DFT results

With PBEsol, we obtain for C (Fd-3m, cubic) (tensile loading in the [110] direction, uniaxial stress state) a Cauchy stress at 1% tensile strain of 11.2 GPa, a Cauchy stress at 2.5% tensile strain of 26.8 GPa, a Cauchy stress at 5% tensile strain of 49.6 GPa, a Cauchy stress at 7.5% tensile strain of 68.6 GPa, a Cauchy stress at 10% tensile strain of 84.1 GPa and a Cauchy stress at 12.5% tensile strain of 96.5 GPa. With r²SCAN, we obtain for β-Ga2O3 (C2/m) with Hf on 4.17% of the Ga sites (1.6×10²¹ cm⁻³) (periodic array of neutral dopants, site beside 6 O, at the undoped r2SCAN lattice, site symmetry m, no spin-orbit coupling) (remark: not checked against measurements) an EF − EC of 1.323 eV. Calculations on an In atom (bonded to 4 O; 3.82 Å from the defect) at an O vacancy (charge 0; the missing O was bonded to 2 In and 1 Ga; nearest metals Ga at 1.5 Å, In at 1.8 Å, Zn at 3.2 Å, In at 3.3 Å and Zn at 3.4 Å) in amorphous In-Ga-Zn oxide (In:Ga:Zn = 5:1:6) with r²SCAN (remark: not checked against measurements; a learned potential made the glass; includes a lasting rearrangement of the glass; with the core hole its sign may differ) yield an In 1s BE shift (initial state only) vs. mean In BE of the defect-free film of 0.43 eV and an initial-state chemical shift of the In 1s XPS binding energy from the same atom's defect-free value of -0.15 eV. With PBEsol on r²SCAN+rVV10 geometries, we obtain for an unsupported 5-cation-layer (111) slab cleaved from ferroelectric o-Hf0.5Zr0.5O2 (Pca21) ([001] polar axis, Hf and Zr on alternating atomic planes, H2O adsorbed on both surfaces at 1 per 45 Å² each) (remark: not checked against measurements; includes the effect of the field from its faces' net charge) a slab energy in excess of the bulk crystal and free H2O at 0 K, divided by the total area of both surfaces of 0.790 J m⁻² and a formation energy relative to monoclinic P21/c bulk and gas-phase H2O at 0 K of 279.1 meV per cation.